{"formula": "CoNbTe₂", "sg": "#156", "case": "two-dimensional (2D) nanosheet, number of layers: 1", "xc": "HSE03", "theoretical E_g [eV]": 0.78}
{"formula": "AlCo₂Zr₂", "sg": "#71", "xc": "HISS", "theoretical E_g [eV]": 0.00}